Calculated properties

[WC] CaLaAl2Si2 in P-3m1, trigonal: E_f = -0.52 eV per atom